Calculated properties

amorphous In-Ga-Zn oxide (In:Ga:Zn = 1:1:2), O atom (bonded to 2 In and 1 Ga; 3.79 Å from the defect) at interstitial H (charge -1; as a hydroxyl; nearest metals Zn at 2.4 Å, Zn at 2.4 Å, Zn at 2.5 Å, Ga at 2.8 Å and In at 3.0 Å) by HSE06 on r²SCAN geometries (remark: such values missed their lab check; a learned potential made the glass; it may ionize in a larger cell; metals trap two of the electrons, and in HSE06 such forms are almost never as stable as charge +1) => ¹⁷O NMR quadrupolar coupling parameter C_Q 3.80 MHz
amorphous In-Ga-Zn-O (In:Ga:Zn = 2:1:1), O atom (bonded to 2 In and 2 Zn at 1.94 to 2.10 Å), defect-free, quenched sample 4 by r2SCAN (remark: such values missed their lab check; a learned potential made the glass) => ¹⁷O NMR quadrupolar coupling parameter C_Q 1.67 MHz, asymmetry parameter η of the electric field gradient tensor 0.69
amorphous Ga-Zn oxide (Ga:Zn = 5:1), O atom (bonded to 3 Ga; 2.90 Å from the defect) at an O vacancy holding one H (charge -1; as H on metal; the missing O was bonded to 2 Ga and 2 Zn; nearest metals Ga at 1.4 Å, Ga at 1.7 Å, Ga at 2.1 Å, Ga at 3.0 Å and Ga at 3.6 Å) by LAK on r²SCAN geometries (remark: such values missed their lab check; a learned potential made the glass; metals trap two of the electrons, and in HSE06 such forms are almost never as stable as charge +1) => ¹⁷O NMR quadrupolar coupling parameter C_Q 6.16 MHz
amorphous In-Ga-Zn-O (In:Ga:Zn = 2:1:2), O atom (bonded to 1 In, 1 Ga and 2 Zn at 1.97 to 2.12 Å), defect-free, quenched sample 4 by HSE06 on r²SCAN geometries (remark: such values missed their lab check; a learned potential made the glass) => ¹⁷O NMR quadrupolar coupling parameter C_Q 2.27 MHz
amorphous gallium-zinc oxide (1:1 Ga:Zn), O atom (bonded to 2 Ga and 1 Zn; 2.69 Å from the defect) at an O vacancy holding one H (charge -1; as H on metal; the missing O was bonded to 3 Ga; nearest metals Ga at 1.8 Å, Ga at 1.9 Å, Ga at 2.3 Å, Zn at 3.1 Å and Zn at 3.2 Å) by LAK on r²SCAN geometries (remark: such values missed their lab check; a learned potential made the glass; metals trap two of the electrons, and in HSE06 such forms are almost never as stable as charge +1) => ¹⁷O NMR quadrupolar coupling parameter C_Q 3.22 MHz
reduced-density amorphous InGaZnO$_{4}$ (ρ = 5.24 g cm⁻³), O atom (bonded to 1 In and 2 Zn at 1.86 to 2.05 Å), defect-free, quenched sample 8 by r2SCAN (remark: such values missed their lab check; a learned potential made the glass) => ¹⁷O NMR quadrupolar coupling parameter C_Q 5.27 MHz, asymmetry parameter η of the electric field gradient tensor 0.44
amorphous indium-gallium oxide (2:1 In:Ga), O atom (bonded to 3 In and 1 Ga; 2.98 Å from the defect) at an O vacancy holding two H (charge 0; as two H on metals; the missing O was bonded to 4 In; nearest metals In at 2.1 Å, In at 2.2 Å, In at 2.6 Å, In at 2.6 Å and In at 3.5 Å) by LAK on r²SCAN geometries (remark: such values missed their lab check; a learned potential made the glass) => ¹⁷O NMR quadrupolar coupling parameter C_Q 1.86 MHz
amorphous indium-zinc oxide (1:3 In:Zn), O atom (bonded to 2 In and 2 Zn at 1.97 to 2.25 Å), defect-free, quenched sample 2 by HSE06 on r²SCAN geometries (remark: such values missed their lab check; a learned potential made the glass) => ¹⁷O NMR quadrupolar coupling parameter C_Q 2.04 MHz
amorphous In-Zn oxide (In:Zn = 1:1), O atom (bonded to 2 In and 1 Zn; 2.84 Å from the defect) at interstitial H (charge -1; as H on metal; nearest metals Zn at 1.7 Å, In at 1.8 Å, In at 3.1 Å, Zn at 3.1 Å and In at 3.3 Å) by HSE06 on r²SCAN geometries (remark: such values missed their lab check; a learned potential made the glass; usually not the lowest form at this charge; includes a lasting rearrangement of the glass) => ¹⁷O NMR quadrupolar coupling parameter C_Q 5.86 MHz
amorphous In-Ga-Zn-O (In:Ga:Zn = 1:3:2), O atom (bonded to 1 In and 2 Ga; 3.93 Å from the defect) at interstitial H (charge -1; as a hydroxyl; nearest metals Zn at 2.4 Å, In at 2.7 Å, In at 2.8 Å, Ga at 2.8 Å and Ga at 3.0 Å) by r2SCAN (remark: such values missed their lab check; a learned potential made the glass; it may ionize in a larger cell; metals trap two of the electrons, and in HSE06 such forms are almost never as stable as charge +1) => ¹⁷O NMR quadrupolar coupling parameter C_Q 4.13 MHz, asymmetry parameter η of the electric field gradient tensor 0.33
amorphous In-Ga-Zn oxide (In:Ga:Zn = 10:1:1), O atom (bonded to 3 In; 3.77 Å from the defect) at interstitial H (charge -1; as a hydroxyl; nearest metals In at 2.6 Å, Ga at 2.7 Å, In at 2.7 Å, In at 2.7 Å and In at 2.8 Å) by HSE06 on r²SCAN geometries (remark: such values missed their lab check; a learned potential made the glass; it may ionize in a larger cell; metals trap two of the electrons, and in HSE06 such forms are almost never as stable as charge +1) => ¹⁷O NMR quadrupolar coupling parameter C_Q 4.74 MHz
amorphous In-Zn oxide (In:Zn = 1:5), O atom (neighbours Zn at 1.95 Å (which has 4 O), Zn at 1.96 Å (4 O), Zn at 2.00 Å (2 O), Zn at 2.24 Å (5 O); 3.77 Å from the defect) at an O vacancy holding one H (charge -1; as H on metal; the missing O was bonded to 4 Zn; nearest metals Zn at 1.8 Å, Zn at 1.9 Å, Zn at 2.2 Å, Zn at 2.8 Å and Zn at 3.4 Å) by r2SCAN (remark: such values missed their lab check; a learned potential made the glass; it may ionize in a larger cell; metals trap two of the electrons, and in HSE06 such forms are almost never as stable as charge +1; the sign means little, as η is near 1) => ¹⁷O NMR quadrupolar coupling parameter C_Q -3.34 MHz, asymmetry parameter η of the electric field gradient tensor 0.89
amorphous In-Ga-Zn-O (In:Ga:Zn = 4:1:1), O atom (bonded to 2 In and 2 Zn; 3.23 Å from the defect) at an O vacancy (charge 0; the missing O was bonded to 3 In and 1 Zn; nearest metals In at 1.7 Å, In at 2.1 Å, Zn at 2.3 Å, In at 2.4 Å and Zn at 3.3 Å) by r2SCAN (remark: such values missed their lab check; a learned potential made the glass; it may ionize in a larger cell) => ¹⁷O NMR quadrupolar coupling parameter C_Q -2.23 MHz, asymmetry parameter η of the electric field gradient tensor 0.49
amorphous In-Ga-Zn oxide (In:Ga:Zn = 3:1:2), O atom (bonded to 1 In and 3 Zn; 3.78 Å from the defect) at an O vacancy (charge 0; the missing O was bonded to 2 In and 1 Ga; nearest metals In at 1.7 Å, In at 2.3 Å, Ga at 2.4 Å, Ga at 3.1 Å and Zn at 3.5 Å) by LAK on r²SCAN geometries (remark: such values missed their lab check; a learned potential made the glass; it may ionize in a larger cell) => ¹⁷O NMR quadrupolar coupling parameter C_Q 2.88 MHz
amorphous In-Ga-Zn-O (In:Ga:Zn = 2:1:3), O atom (bonded to 1 Ga and 2 Zn at 1.83 to 1.95 Å), defect-free, quenched sample 1 by LAK on r²SCAN geometries (remark: such values missed their lab check; a learned potential made the glass) => ¹⁷O NMR quadrupolar coupling parameter C_Q 3.45 MHz
amorphous In-Ga-Zn-O (In:Ga:Zn = 1:1:4), O atom (neighbours Ga at 1.83 Å (which has 3 O), Zn at 1.99 Å (5 O), Zn at 2.07 Å (4 O), Zn at 2.14 Å (5 O); 2.78 Å from the defect) at interstitial H (charge -1; as H on metal; nearest metals Ga at 1.6 Å, Zn at 2.6 Å, Zn at 2.9 Å, Zn at 3.0 Å and Zn at 3.0 Å) by HSE06 on r²SCAN geometries (remark: such values missed their lab check; a learned potential made the glass; usually not the lowest form at this charge) => ¹⁷O NMR quadrupolar coupling parameter C_Q -3.89 MHz, asymmetry parameter η of the electric field gradient tensor 0.62
amorphous indium-gallium oxide (3:1 In:Ga), O atom (bonded to 3 In and 1 Ga; 3.37 Å from the defect) at interstitial H (charge -1; as H on metal; nearest metals In at 1.8 Å, In at 2.0 Å, Ga at 2.8 Å, In at 3.0 Å and Ga at 3.7 Å) by LAK on r²SCAN geometries (remark: such values missed their lab check; a learned potential made the glass; usually not the lowest form at this charge) => ¹⁷O NMR quadrupolar coupling parameter C_Q 2.36 MHz
amorphous indium-gallium oxide (1:2 In:Ga), O atom (bonded to 1 In and 2 Ga at 1.81 to 2.13 Å) (the lower in coupling of 2 such), defect-free, quenched sample 1 by HSE06 on r²SCAN geometries (remark: such values missed their lab check; a learned potential made the glass) => ¹⁷O NMR quadrupolar coupling parameter C_Q 4.72 MHz
amorphous In-Ga-Zn oxide (In:Ga:Zn = 1:4:1), O atom (of a hydroxyl; neighbours Ga at 1.86 Å (which has 4 O), Zn at 1.93 Å (4 O); H at 0.994 Å; 0.99 Å from the defect) at interstitial H (charge -1; as a hydroxyl; nearest metals Ga at 2.4 Å, Zn at 2.6 Å, In at 2.8 Å, In at 2.9 Å and Ga at 3.2 Å) by HSE06 on r²SCAN geometries (remark: such values missed their lab check; a learned potential made the glass; metals trap two of the electrons, and in HSE06 such forms are almost never as stable as charge +1) => ¹⁷O NMR quadrupolar coupling parameter C_Q 6.56 MHz, asymmetry parameter η of the electric field gradient tensor 0.39
amorphous indium-gallium oxide (1:5 In:Ga), O atom (bonded to 1 In and 2 Ga at 1.87 to 2.11 Å) (the lower in coupling of 2 such), defect-free, quenched sample 1 by HSE06 on r²SCAN geometries (remark: such values missed their lab check; a learned potential made the glass) => ¹⁷O NMR quadrupolar coupling parameter C_Q 4.42 MHz
amorphous indium-zinc oxide (1:2 In:Zn), O atom (bonded to 1 In and 3 Zn at 2.03 to 2.38 Å), defect-free, quenched sample 1 by r2SCAN (remark: such values missed their lab check; a learned potential made the glass) => ¹⁷O NMR quadrupolar coupling parameter C_Q 4.67 MHz, asymmetry parameter η of the electric field gradient tensor 0.23
amorphous In-Ga-Zn-O (In:Ga:Zn = 5:1:6), O atom (bonded to 4 Zn; 2.89 Å from the defect) at interstitial H (charge -1; as H on metal; nearest metals Zn at 1.7 Å, In at 2.0 Å, In at 2.8 Å, In at 3.0 Å and Zn at 3.1 Å) by LAK on r²SCAN geometries (remark: such values missed their lab check; a learned potential made the glass; usually not the lowest form at this charge; the sign means little, as η is near 1) => ¹⁷O NMR quadrupolar coupling parameter C_Q 0.63 MHz
amorphous In-Ga oxide (In:Ga = 1:1), O atom (bonded to 2 In and 1 Ga at 1.91 to 2.04 Å), defect-free, quenched sample 3 by HSE06 on r²SCAN geometries (remark: such values missed their lab check; a learned potential made the glass) => ¹⁷O NMR quadrupolar coupling parameter C_Q 4.18 MHz
amorphous In2O3, O atom (bonded to 4 In at 2.08 to 2.39 Å), defect-free, quenched sample 4 by HSE06 on r²SCAN geometries (remark: such values missed their lab check; a learned potential made the glass) => ¹⁷O NMR quadrupolar coupling parameter C_Q -1.03 MHz